Simulation summary

Compound  Symmetry  Case  Theory  Remark  Result
Pt2Se3Te  P3m1, no. 156  -  DFT-LDA  -  density of electronic states g(E) within roughly 0.2 eV on either side of the Fermi level 0.309 states/eV per atom
Ag2ScLi2  C2/m, no. 12  (110) slab, 10.4 Å film  GGA-PBEsol  -  density of electronic states g(E) within roughly 0.2 eV on either side of the Fermi level 0.561 states/eV per atom
ZrTa2C3  P-3m1  -  vdW-DF-cx  -  density of electronic states g(E) within roughly 0.2 eV on either side of the Fermi level 0.288 states/eV per atom
Nb2AsP  Imm2, no. 44  -  PBE+rVV10L  doubtful  density of electronic states g(E) within roughly 0.2 eV on either side of the Fermi level 0.183 states/eV per atom
TiGeSb  P4/nmm  (100) surface, 7.4 Å film  GGA-PBEsol  -  density of electronic states g(E) within roughly 0.2 eV on either side of the Fermi level 0.751 states/eV per atom
ZnCu6  C2/m, no. 12  (100) slab, 10.3 Å film  GGA-PBEsol  doubtful  density of electronic states g(E) within roughly 0.2 eV on either side of the Fermi level 0.258 states/eV per atom
In  -  (001) thin film, about 11 Å thick  GGA-PBE  -  density of electronic states g(E) within roughly 0.2 eV on either side of the Fermi level 0.549 states/eV per atom
AlPt2Mg  P2_1, no. 4  -  r2SCAN meta-GGA  -  density of electronic states g(E) within roughly 0.2 eV on either side of the Fermi level 0.385 states/eV per atom
hexagonal GeSb2Te4  R-3m, no. 166  (10-11) slab, 3.7 Å film  GGA-PBE  doubtful  density of electronic states g(E) within roughly 0.2 eV on either side of the Fermi level 0.517 states/eV per atom
alpha-Al  -  (111) slab, 11.5 Å film  r2SCAN meta-GGA  -  density of electronic states g(E) within roughly 0.2 eV on either side of the Fermi level 0.407 states/eV per atom
VO2(R)  -  -  DFT-LDA  -  density of electronic states g(E) within roughly 0.2 eV on either side of the Fermi level 0.538 states/eV per atom; electron spin polarization in an energy window around EF 88.39 %; largest local magnetic moment (spin contribution) 1.132 Bohr magnetons
Ti  Fm-3m, no. 225  (001) slab, 6.2 Å film  DFT-LDA  -  density of electronic states g(E) within roughly 0.2 eV on either side of the Fermi level 2.188 states/eV per atom
K  -  (001) thin film, about 8 Å thick  PBE+SOC  -  density of electronic states g(E) within roughly 0.2 eV on either side of the Fermi level 0.881 states/eV per atom
WC-type NbN  P-6m2  (11-20) surface, 4.4 Å film  RPBE  -  density of electronic states g(E) within roughly 0.2 eV on either side of the Fermi level 0.883 states/eV per atom
MoNb2CN2  P-6m2, no. 187  -  r2SCAN meta-GGA  -  density of electronic states g(E) within roughly 0.2 eV on either side of the Fermi level 0.295 states/eV per atom
B31 MnP  -  (001) slab, 11.7 Å film  GGA-PBE  -  density of electronic states g(E) within roughly 0.2 eV on either side of the Fermi level 0.567 states/eV per atom; electron spin polarization in an energy window around EF -36.09 %; largest local magnetic moment (spin contribution) 2.283 Bohr magnetons
TiNbGe2  Cmmm  (010) surface, 9.4 Å film  r2SCAN meta-GGA  -  density of electronic states g(E) within roughly 0.2 eV on either side of the Fermi level 0.614 states/eV per atom
face-centered cubic Au  -  -  PBE+SOC  -  density of electronic states g(E) within roughly 0.2 eV on either side of the Fermi level 0.298 states/eV per atom; Fermi-surface average of vF 12.80 10⁵ m/s
CsCl-type RuSi  -  -  r2SCAN meta-GGA  doubtful  density of electronic states g(E) within roughly 0.2 eV on either side of the Fermi level 0.105 states/eV per atom
W  Pm-3n, no. 223  (001) slab, 8.2 Å film  GGA-PBEsol  -  density of electronic states g(E) within roughly 0.2 eV on either side of the Fermi level 0.819 states/eV per atom
InCuAg2  I-4m2, no. 119  (100) slab, 8.1 Å film  PBE+D3(BJ)  doubtful  density of electronic states g(E) within roughly 0.2 eV on either side of the Fermi level 0.311 states/eV per atom
AlGaN2  -  (110) thin film, about 8 Å thick ({100} on the underlying cubic axes), with Y for the outermost Al  DFT-LDA  doubtful  density of electronic states g(E) within roughly 0.2 eV on either side of the Fermi level 0.049 states/eV per atom
GaFe  Pm-3m, no. 221  (110) slab, 10.2 Å film  r2SCAN meta-GGA  -  density of electronic states g(E) within roughly 0.2 eV on either side of the Fermi level 0.614 states/eV per atom; electron spin polarization in an energy window around EF -41.00 %; largest local magnetic moment (spin contribution) 2.834 Bohr magnetons
PtTaAs2Br2  Pm, no. 6  2D slab, 2 layers  PBE+D3(BJ)  -  density of electronic states g(E) within roughly 0.2 eV on either side of the Fermi level 0.523 states/eV per atom